Simulation summary

Task: estimate the phonons alone in PBEsol, at 300 K result for ordered MgCuGe0.5Si0.5 [P4mm].
Answer: mean free path of electrons at 300 K 16.4 nm

Q: What does DFT (r2SCAN) give for Th3Ni3Sb4 [I-43d]?
A: The density is 10.15 g/cm³, the energy above competing phases is -184 meV/atom and the cohesive energy is 5.20 eV/atom.